Computed values

scandium titanium molybdenum carbide (ScTi3Mo2C6) (R-3m), (10-14) face by DFT (r2SCAN) => surface energy per unit area 2.4 J m-2